formula & case & functional & remark & result \\
\hline
perovskite CaTiO3 with 1 Mg_Ti and 1 W_Ti substitutions in 8 formula units & lowest-energy config. found, stress = 0, SG P1, pseudocubic a ≤ b ≤ c, single domain, 0 K, const. strain & DFT (LDA) & the same calculation in r2SCAN+rVV10 missed its lab check; functionals disagree over twofold along one direction; the cell is polar, so this may be a frozen ferroelectric's response; r2SCAN+rVV10 overestimates undoped CaTiO3's permittivity & isotropic average of the static dielectric tensor 130; zero-frequency relative permittivity along a 139; static ε_r along b 145; static ε_r along c 107 \\
tetragonal (P42/nmc) ZrO2 with Ge on 6.25% of the cation sites and Ce on 6.25% of the cation sites & stress-free, one quasi-random Zr28Ge2Ce2O64 cell & DFT (LDA) & the same calculation in r2SCAN+rVV10 missed its lab check & mean static relative permittivity at constant strain 30.8; lowest principal static κ at fixed strain 29.2; intermediate principal static dielectric constant at constant strain 29.4; largest principal static dielectric constant at fixed strain 33.8 \\
tetragonal (P42/nmc) HfO2 with Ca on 3.12% of the cation sites, compensating vacancies on 1.56% of the O sites and uncompensated vacancies on 3.12% of the O sites & stress-free, one quasi-random Hf31CaO61 cell & DFT-HSE06 & the same calculation in r2SCAN+rVV10 missed its lab check; the tetragonal cell is distorted, and is tetragonal only on average & mean static relative permittivity at constant strain 33.0; lowest principal static κ at fixed strain 19.3; intermediate principal static dielectric constant at constant strain 36.1; largest principal static dielectric constant at fixed strain 43.5 \\
tetragonal (P42/nmc) ZrO2 with C on 3.12% of the anion sites and compensating vacancies on 3.12% of the O sites & stress-free, Zr32C2O60 cell & DFT-r2SCAN & the same calculation in r2SCAN+rVV10 missed its lab check & mean static relative permittivity at constant strain 45.7; lowest principal static κ at fixed strain 21.1; intermediate principal static dielectric constant at constant strain 54.6; largest principal static dielectric constant at fixed strain 61.5 \\
(Nd, Al) co-substituted perovskite CaTiO3 (4 Nd on Ca sites and 4 Al on Ti sites per 8 formula units) & one SQS supercell relaxed to zero stress, P1 symmetry, a_pc ≤ b_pc ≤ c_pc, monodomain, fixed-strain response at T = 0 K & DFT-PBEsol & the same calculation in r2SCAN+rVV10 missed its lab check; the perovskite cell's tilts and polarity may come from its cation order; the cell is polar, so this may be a frozen ferroelectric's response; r2SCAN+rVV10 overestimates undoped CaTiO3's permittivity & isotropic average of the static dielectric tensor 41.3; zero-frequency relative permittivity along a 44.9; static ε_r along b 35.5; static ε_r along c 43.4 \\
a (001) superlattice of perovskite BaTiO3 and BaZrO3 & 2 and 2 cation planes in turn, stress-free, space group Pnc2, pseudocubic axes a ≤ b, single domain at 0 K and fixed strain & DFT-PBEsol & the same calculation in r2SCAN+rVV10 missed its lab check; the cell is polar, so this may be a frozen ferroelectric's response & isotropic average of the static dielectric tensor 43.0; out-of-plane static dielectric constant 60.8; zero-frequency relative permittivity along a 34.1; static ε_r along b 34.1; static ε_r along c 60.8 \\
polar orthorhombic (Pca21) ZrO2 with Y on 3.12% of the cation sites and Cl on 1.56% of the anion sites & 0 GPa, Zr31YO63Cl quasirandom supercell, single configuration & DFT (LDA) & - & mean static relative permittivity at constant strain 24.6; ε_a at fixed strain (static, long axis) 21.4; static relative permittivity ε_r along the b axis at constant strain 26.7; polar-axis (c) static dielectric constant, strain-clamped 25.6 \\
P42/nmc tetragonal HfO2, Gd on 12.5% of cation sites, compensating O vacancies on 3.12% of O sites & polar-phase (111) in-plane lattice, ε_∥ = 0%, this phase in its lowest-energy epitaxial orientation, single quasirandom Hf28Gd4O62 supercell & r²SCAN+rVV10 & this method missed its lab check; the tetragonal cell is distorted, and is tetragonal only on average & mean static relative permittivity at constant strain 35.0; static ε_zz at fixed strain, z along the film normal and the fourfold axis at about 55° to z 30.3; lowest principal static κ at fixed strain 27.8; intermediate principal static dielectric constant at constant strain 34.5; largest principal static dielectric constant at fixed strain 42.6 \\
Sn-doped polar orthorhombic HfO2 (Pca2₁) with Sn on 6.25% of cation sites & (001) growth plane, 0% biaxial strain, disorder represented by a single quasi-random Hf30Sn2O64 supercell & r²SCAN+rVV10 & not checked against measurements & mean static relative permittivity at constant strain 20.9; ε_zz^S (static, z along the film normal) 21.8; ε_∞ (mean) 4.73; ε_a at fixed strain (static, long axis) 18.4; static relative permittivity ε_r along the b axis at constant strain 22.4; polar-axis (c) static dielectric constant, strain-clamped 21.8 \\
(Ba, W)-codoped t-HfO2 (P42/nmc) with dopants on 3.12% and 3.12% of cation sites, respectively & 0 GPa, Hf30BaWO64 quasirandom supercell, single configuration & DFT-PBEsol & the same calculation in r2SCAN+rVV10 missed its lab check; the tetragonal cell is distorted, and is tetragonal only on average & mean static relative permittivity at constant strain 36.9; lowest principal static κ at fixed strain 22.0; intermediate principal static dielectric constant at constant strain 40.4; largest principal static dielectric constant at fixed strain 48.3 \\
(Ta, Li) co-doped anatase TiO2 (3 Ta_Ti + 1 Li_Ti in 16 f.u.) & minimum-energy configuration found, stress-free cell, Pmm2 symmetry, a ≤ b referred to the ideal anatase cell, single domain at 0 K, mechanically clamped & r²SCAN+rVV10 with PBEsol's Born charges and ε∞ & this method missed its lab check & isotropic average of the static dielectric tensor 53.7; zero-frequency relative permittivity along a 53.4; static ε_r along b 84.7; static ε_r along c 23.1 \\
tetragonal P42/nmc phase of HfO2 with Mg on 3.12% of the cation sublattice, 1.56% of O sites vacant for charge compensation and a further 1.56% vacant without compensation & 0 GPa, Hf31MgO62 quasirandom supercell, single configuration & DFT-r2SCAN & the same calculation in r2SCAN+rVV10 missed its lab check; the tetragonal cell is distorted, and is tetragonal only on average; the cell is held, and may deform if free; linear only in small fields; functionals disagree widely; the atoms moved further after the cell was relaxed, which leaves some stress & mean static relative permittivity at constant strain 30.0; lowest principal static κ at fixed strain 19.5; intermediate principal static dielectric constant at constant strain 31.1; largest principal static dielectric constant at fixed strain 39.4 \\
coherent, periodic (001) multilayer of perovskite-phase BaTiO3 and CaTiO3 & 1 and 1 cation planes in turn, stress-free, space group Pmm2, pseudocubic axes a ≤ b, single domain at 0 K and fixed strain & r²SCAN+rVV10 with PBEsol's Born charges and ε∞ & this method missed its lab check; the cell is polar, so this may be a frozen ferroelectric's response & isotropic average of the static dielectric tensor 93.2; out-of-plane static dielectric constant 131; zero-frequency relative permittivity along a 123; static ε_r along b 26.3; static ε_r along c 131 \\
P21/c monoclinic phase of ZrO2 with Ge dopants on 3.12% of cation sites and Sn co-dopants on 3.12% & 0 GPa, Zr30GeSnO64 quasirandom supercell, single configuration & DFT-r2SCAN & - & mean static relative permittivity at constant strain 20.1; lowest principal static κ at fixed strain 16.8; intermediate principal static dielectric constant at constant strain 20.6; largest principal static dielectric constant at fixed strain 23.0 \\
Ca4Zr3O10 in the Ruddlesden-Popper structure & (001) film at +2% biaxial strain, space group Pc, the ideal Ruddlesden-Popper cell's axes a ≤ b, single domain at 0 K and fixed strain & DFT (LDA) & not checked against measurements; the Ruddlesden-Popper cell can't hold tilts that may lower it & isotropic average of the static dielectric tensor 27.9; out-of-plane static dielectric constant 22.6; zero-frequency relative permittivity along a 30.5; static ε_r along b 30.5; static ε_r along c 22.6 \\
rutile TiO2 with 1 Dy for Ti and 1 F for O in 16 formula units & lowest arrangement found, stress-free, space group Cm, the ideal rutile cell's axes a ≤ b, single domain at 0 K and fixed strain & DFT (LDA) & the same calculation in r2SCAN+rVV10 missed its lab check; the rutile cell can't hold a distortion that may lower it; the cell is polar, so this may be a frozen ferroelectric's response; undoped rutile TiO2 comes out much too soft & isotropic average of the static dielectric tensor 154; zero-frequency relative permittivity along a 111; static ε_r along b 110; static ε_r along c 241 \\
polar orthorhombic (Pca21) Hf0.25Zr0.75O2 with Ca on 6.25% of the cation sites and compensating vacancies on 3.12% of the O sites & 0 GPa, Zr23Hf7Ca2O62 quasirandom supercell, single configuration & DFT (LDA) & - & mean static relative permittivity at constant strain 24.0; ε_a at fixed strain (static, long axis) 20.6; static relative permittivity ε_r along the b axis at constant strain 24.6; polar-axis (c) static dielectric constant, strain-clamped 26.8 \\
polar orthorhombic (space group No. 29) Hf0.5Zr0.5O2 co-substituted with Ga (3.12% of cation sites) and Sc (3.12% of cation sites) plus compensating O-site vacancies (1.56% of O sites) & 0 GPa, Hf15Zr15GaScO63 quasirandom supercell, single configuration & DFT-HSE06 & - & mean static relative permittivity at constant strain 22.9; ε_a at fixed strain (static, long axis) 19.8; static relative permittivity ε_r along the b axis at constant strain 23.9; polar-axis (c) static dielectric constant, strain-clamped 24.9 \\
Hf0.5Zr0.5O2 in the tetragonal P42/nmc structure with La replacing 6.25% of the cations and Cl replacing 3.12% of the anions & 0 GPa, Hf15Zr15La2O62Cl2 quasirandom supercell, single configuration & DFT-HSE06 & the same calculation in r2SCAN+rVV10 missed its lab check; the tetragonal cell is distorted, and is tetragonal only on average & mean static relative permittivity at constant strain 37.8; lowest principal static κ at fixed strain 22.9; intermediate principal static dielectric constant at constant strain 28.7; largest principal static dielectric constant at fixed strain 61.9 \\
16-formula-unit rock-salt MgO supercell with 2 Ti_Mg and 2 V_Mg & lowest-energy arrangement found, stress-free relaxation, SG C2/m, pseudocubic axes chosen so a ≤ b ≤ c, single domain at 0 K with strain fixed & DFT-PBEsol & the same calculation in r2SCAN+rVV10 missed its lab check; r2SCAN+rVV10 misses the rise in permittivity seen in real (Be,Mg)O films & isotropic average of the static dielectric tensor 16.5; zero-frequency relative permittivity along a 17.1; static ε_r along b 19.9; static ε_r along c 12.7 \\
(Ge, Ce)-codoped t-ZrO2 (P42/nmc) with dopants on 3.12% and 3.12% of cation sites, respectively & 0 GPa, Zr30GeCeO64 quasirandom supercell, single configuration & DFT (LDA) & the same calculation in r2SCAN+rVV10 missed its lab check & mean static relative permittivity at constant strain 33.1; lowest principal static κ at fixed strain 25.4; intermediate principal static dielectric constant at constant strain 36.9; largest principal static dielectric constant at fixed strain 37.1 \\
P42/nmc tetragonal Hf0.5Zr0.5O2, Tm on 6.25% of cation sites, compensating O vacancies on 1.56% of O sites & 0 GPa, Hf15Zr15Tm2O63 quasirandom supercell, single configuration & DFT-r2SCAN & the same calculation in r2SCAN+rVV10 missed its lab check & mean static relative permittivity at constant strain 58.9; lowest principal static κ at fixed strain 20.2; intermediate principal static dielectric constant at constant strain 65.9; largest principal static dielectric constant at fixed strain 90.6 \\